DFT results

R-type (parallel) bilayer InSe sliding from the AbbA BccB state to the AbbA CaaC state, anion sites in capitals, lowest plane first, at a biaxial strain of +1%; optB86b-vdW (remark: not checked against measurements; sensitive to the choice of valence shells); interlayer binding energy: 18.83 meV/Å²; sliding barrier: 21.47 meV per unit cell; sliding barrier per area: 1.503 meV/Å²; peak interlayer shear stress: 323 MPa
aqueous reaction H3PO4 + In(OH)2(OInF(OH)(H2O))(H2O) → P(O)(OH)2(OInF(OH)(H2O)) + In(OH)3(H2O), in pure water, 1 M undissociated molecules, continuum solvation only; DLPNO-CCSD(T)/CBS//B3LYP-D4 plus ωB97M-V/SMD solvation (remark: checked against only a few measurements); Gibbs energy of reaction at 25 °C: -9.0 kJ/mol
bare rutile TiO2(110); r2SCAN+rVV10 (remark: depends on the slab's thickness; a thin slab's edges, which may be those of its other face); valence band maximum relative to the vacuum level: -7.53 eV; conduction band minimum relative to the vacuum level: -5.30 eV
H atom elimination from InHFCl upon gas-phase electron capture to leave the InFCl⁻ anion; PBE0-D3(BJ)//ωB97X-D3(BJ) (remark: not checked against measurements); thermochemical threshold energy at 0 K: -0.41 eV
ZrO2:Al (6.25 cat%) in the monoclinic P21/c phase with compensating V_O on 1.56% of sites, coherent with the (001) plane of the polar phase at +2% biaxial strain, in its own most stable orientation, one SQS supercell (Zr30Al2O63); HSE06 on r2SCAN+rVV10 geometries (remark: not checked against measurements; the polar phase is strongly distorted); highest filled level relative to the polar Pca21 film's (aligned at the anions): 0.06 eV; lowest empty level relative to the polar Pca21 film's (aligned at the anions): 0.29 eV
reactant-side complex (Si(OCH3)3(CH2CH2CH3) + SiF(OSiH3)3 → SiF(OCH3)2(CH2CH2CH3) + Si(OCH3)(OSiH3)3, gas phase), singlet; second reactant: a molecular model of a fluoride; surface modeled: silica; PW6B95-D3(BJ)//ωB97X-D3(BJ) (remark: not checked against measurements); enthalpy at 298 K relative to the separated reactants: -38.6 kJ/mol
InAs (F-43m) with Al on 6.25% of the In sites (1.1×10²¹ cm⁻³), periodic array of neutral dopants, at the undoped r2SCAN+rVV10 lattice, no spin-orbit coupling; HSE06 on r2SCAN geometries (remark: not checked against measurements); band velocity relative to the undoped band's (corrected for the array's band folding, conduction band, at the level that one electron per dopant would reach): 0.99; spectral weight kept by the unfolded band (conduction band, at the level that one electron per dopant would reach): 98 %; share of the band on Al (conduction band, at the level that one electron per dopant would reach): 1.7 %; share of the band on the replaced atom before doping (conduction band, at the level that one electron per dopant would reach): 3.3 %
Ru(0001) surface with a 1/4 ML p(2×2) oxygen adlayer in hcp hollow sites, surface Ru atom (bonded to 9 Ru, and to Si of the adsorbate; 1.2 Å below the adsorbate-free surface's top heavy atom) beside intact adsorbed SiCl2, θ = 0.99 nm⁻²; r2SCAN on r2SCAN+rVV10 geometries (remark: a bond of the surface opens); Bader charge of Ru (ground state): -0.33 e; Bader charge of Ru (with the core hole, counting its charge): -0.63 e
reaction Co(CO)3(NO)(g) + 2 SiH4(g) → CoSi2(s) + 3 CO(g) + 4 H2(g) + NO(g); rev-vdW-DF2 (remark: this method missed its lab check, putting depositions too far uphill); electronic reaction energy: 2.07 eV; reaction free energy with each gas at 1 bar (200 °C): -1.14 eV; reaction free energy with each gas at 1 bar (300 °C): -1.75 eV; reaction free energy with each gas at 1 bar (400 °C): -2.35 eV
3C-SiC (F-43m) with As on 3.7% of the Si sites (1.8×10²¹ cm⁻³), periodic array of neutral dopants, at the undoped r2SCAN lattice, no spin-orbit coupling; LAK on r2SCAN geometries (remark: not checked against measurements); Fermi level above the conduction band edge: 0.688 eV
amorphous mixed oxide of indium, gallium and zinc in the atomic proportions 10:1:1, O atom (bonded to 3 In and 1 Ga; 3.38 Å from the defect) at interstitial H (charge -1; as a hydroxyl; nearest metals In at 2.6 Å, Ga at 2.7 Å, In at 2.7 Å, In at 3.1 Å and Zn at 3.2 Å); r2SCAN (remark: not checked against measurements; a learned potential made the glass; metals trap two of the electrons, and in HSE06 such forms are almost never as stable as charge +1; includes a lasting rearrangement of the glass; without the cell's charged background, about 0.2 eV higher per unit of positive charge; with the core hole its sign may differ); initial-state O 1s binding-energy shift (relative to its element's mean in the defect-free film): 0.62 eV; initial-state O 1s binding-energy shift (relative to the same atom without the defect): 0.39 eV
the reaction Mo(CO)6(g) + 2 SiH4(g) → MoSi2(s) + 6 CO(g) + 4 H2(g); RPBE//rev-vdW-DF2 (remark: this method missed its lab check, putting depositions too far uphill); electronic reaction energy: 3.15 eV; reaction free energy with each gas at 1 bar (200 °C): -1.60 eV; reaction free energy with each gas at 1 bar (300 °C): -2.49 eV; reaction free energy with each gas at 1 bar (400 °C): -3.39 eV
(2×1)-reconstructed Si0.5Ge0.5(100) with each dimer atom capped by a single H, surface Si atom (bonded to 3 Ge, and to C of the adsorbate; level with the adsorbate-free surface's top heavy atom) beside reacted CH2 (turned into CH3 (with H from the slab, on Si)), θ = 0.82 nm⁻²; r2SCAN+rVV10 (remark: one random arrangement of the alloy; other products may be lower); shortest bond length Si-Ge: 2.38 Å; longest bond length Si-Ge: 2.45 Å; bond length Si-C (to the adsorbate): 1.88 Å
Si4O5N2/Si(001), O atom (bonded to 3 Si at 1.77 to 1.80 Å; 0.2 Å from the defect's centre; 3.6 Å into the amorphous Si4O5N2 from the interface) at an N vacancy (charge +1; 3.7 Å into the amorphous Si4O5N2 from the interface) in a stack; HSE06 ΔSCF (remark: atoms' shifts narrowly missed their lab check; one small model of the interface; atoms move off their sites); core-level O 1s binding-energy shift (relative to the same atom without the defect): 3.33 eV
α-cristobalite SiO2(101) with 4.9 Q³ silanols/nm², O atom (in C6H20Hf2N3O3; bonded to H and Hf; accepting an H bond from O) of the adsorbed product of the step Hf-O-H* + Hf(NMe2)4 → Hf-O-Hf(NMe2)3* + HNMe2 (earlier: HfCl4 binds at O-H and loses Cl as HCl, then H2O replaces the grafted group's Cl with OH, releasing HCl (three times)), θ = 0.61 nm⁻²; PBEsol ΔSCF on r2SCAN+rVV10 geometries (remark: its lab check passed, but had no case like this; the product may have lower forms); core-level O 1s binding energy (from the vacuum level of the adsorbate-free surface, calibrated to one measured line): 537.92 eV; core-level O 1s binding-energy shift (relative to the substrate's own line): -0.03 eV
gas-phase fragmentation of the TiHCl3⁻ anion to Cl⁻ and neutral TiHCl2; ωB97M-V//ωB97X-D3(BJ) (remark: not checked against measurements; unsure, as CCSD(T) disagrees); dissociation energy at 0 K: 3.11 eV